{"formula": "W in place of Ga with additional H near the interface of amorphous SiO2 atop amorphous InGaZnO4 in model 2", "case": "6.8 Å into the amorphous InGaZnO4 from interface 1", "xc": "HISS", "remark": "one site in one model; shallow levels aren't counted; includes a wider rearrangement of the stack", "charge state stable throughout the band gap of amorphous InGaZnO4 [e]": 4}
{"formula": "S-decorated O vacancy near the interface of amorphous Al2O3 on amorphous InGaZnO4", "case": "0.4 Å into the amorphous Al2O3 from interface 2", "xc": "r²SCAN", "remark": "one site in one model; shallow levels aren't counted; includes a wider rearrangement of the stack", "charge state stable throughout the band gap of amorphous InGaZnO4 [e]": 2}